DFT results

Compound, Space group, System, Method, Result
monoclinic BaBrClO6, Cc, +2.4% biaxial strain parallel to (010), GGA-PBEsol, longest Ba bond length in the first coordination shell 3.023 Å; ε_⊥ (normal to the (010) plane) -3.321 %
B2 ScRu, Pm-3m, at 8 GPa, TPSS, mean density of states in a window of roughly ±0.2 eV centred on E_F 0.788 states/eV per atom; average Fermi velocity 5.826 10⁵ m/s